DFT results

| compound | space group | case | functional | softest optical mode frequency at q = 0 (negative if unstable) [cm^-1] |
|---|---|---|---|---|
| GaGeP | P3m1, trigonal | - | PET-OMat-S (machine-learned potential) | 61.75 |
| LuZr4TiGe4 | P4/m | - | SevenNet-l3i5 (machine-learned potential) | 74.64 |
| FePt4Ni2Pd | Pm | - | SevenNet-0 (machine-learned potential) | 47.60 |
| SrPbBi2 | P4/mmm | - | DFT-LDA | 46.55 |
| RuCrTi2N4 | P-6m2, hexagonal | - | SevenNet-l3i5 (machine-learned potential) | 48.07 |
| CSe2 | P42/mnm, tetragonal | 1 GPa | r2SCAN+D3(BJ) | 42.62 |
| InCu6Pt | P-6m2, hexagonal | - | PET-OMat-S (machine-learned potential) | 45.17 |
| Ga2PdSc2 | Amm2, orthorhombic | - | MACE-MPA-0 (machine-learned potential) | 83.69 |
| Cu3Mo4 | Fmmm, orthorhombic | - | MACE-MPA-0 (machine-learned potential) | 53.14 |
| urea phase IV (CH4N2O) | - | 2 GPa | DFT-LDA | 124.5 |
| BaAt2 | P-3m1, trigonal | - | rev-vdW-DF2 | 50.52 |
| Sc2Zn5Cd | Amm2 | - | MACE-MPA-0 (machine-learned potential) | 58.24 |